Calculated properties

Q: What does DFT-PBEsol give for a (110) superlattice of rock-salt SrO and BaO (2 and 2 cation planes in turn, stress-free) (remark: not checked against measurements)?
A: The energy relative to 0.5 rock-salt SrO + 0.5 rock-salt BaO is 39.0 meV per formula unit.